| Formula | Space group | Case | Theory | Remark | ρ(300 K) [uOhm cm] | measured |
|---|---|---|---|---|---|---|
| NiCoY2B2N2 | P-4m2, #115 | - | r2SCAN | - | 27.8 | - |
| TaNbCSn | P-3m1, #164 | - | r2SCAN | - | 17.2 | - |
| vanadium molybdenum nitride VMoN | P31m, #157 | with the lattice vectors of TiMoN | PBEsol | - | 71.2 | - |
| Mo5Nb3 intermetallic | P4/mmm, #123 | - | r2SCAN | - | 4.4 | - |
| Ca5Ga | P4/mmm | - | PBEsol | - | 21.5 | - |
| TaW2N3 | Cm | - | r2SCAN | - | 41.2 | - |
| Ba2SrCaCu | P4/mmm | on the lattice of Ba2SrCaAg | r2SCAN | - | 40.2 | - |
| PtZn3 intermetallic | I4/mmm, #139 | - | PBEsol | - | 9.7 | - |
| VNb4CN4 | P-6m2, #187 | - | PBEsol | - | 21.7 | - |
| titanium gallium nitride Ti2GaN | R3m, #160 | - | PBEsol | - | 22.2 | - |
| Al3NiPtZnZr3 | P-6, #174 | - | r2SCAN | doubtful | 186.5 | - |
| hafnium rhodium copper silicide HfRhCuSi2 | I-4m2, #119 | - | PBEsol | - | 31.2 | - |
| Ti3In2Al intermetallic | P4/mmm, #123 | - | r2SCAN | - | 21.9 | - |
| YZr2Ni | P4mm | - | r2SCAN | - | 46.0 | - |
| Ca2AgGa intermetallic | Fm-3m, #225 | - | PBEsol | - | 17.8 | - |
| CuAl3 | P21/m | - | r2SCAN | - | 5.5 | - |
| Ta4WMoRu2 intermetallic | Amm2, #38 | - | r2SCAN | - | 11.6 | - |
| α-Ta | - | - | r2SCAN | - | 14.4 | resistivity 13.1 μΩ cm (bcc) |
| Ti5Rh3 intermetallic | P4/mmm, #123 | - | PBEsol | - | 48.3 | - |
| indium gallium telluride InGaTe2 | P4/mmm, #123 | under an applied pressure of 6 GPa | r2SCAN | - | 17.6 | - |
| Zr2W3N5 | P-6m2 | on the lattice of Ti2W3N5 | r2SCAN | - | 33.6 | - |
| Sc2AsSe | R-3m, #166 | - | r2SCAN | - | 19.2 | - |
| TiPtZn intermetallic | Cmcm, #63 | with the lattice vectors of HfPtZn | r2SCAN | - | 88.9 | - |
| VRuRhPt intermetallic | Pmmm, #47 | - | PBEsol | - | 11.5 | - |
| Nb3Ru | Fm-3m | - | r2SCAN | - | 9.6 | - |
| Ta3W2Nb | P4/mmm | - | PBEsol | - | 11.6 | - |
| WSn2 intermetallic | I4/mcm, #140 | - | r2SCAN | - | 21.0 | - |
| niobium tungsten tantalum carbide Nb2WTaC4 | Cm, #8 | - | PBEsol | - | 69.5 | - |
| Ta2Mo3Ni intermetallic | R-3m, #166 | with the lattice vectors of Ta2V3Ni | r2SCAN | - | 51.2 | - |
| SiW | P4/nmm | - | PBEsol | - | 15.2 | - |
| nickel germanide NiGe2 | Fm-3m, #225 | - | r2SCAN | - | 11.7 | - |
| HfNb2Mo3 intermetallic | Amm2, #38 | with the lattice vectors of TiNb2Mo3 | r2SCAN | - | 12.9 | - |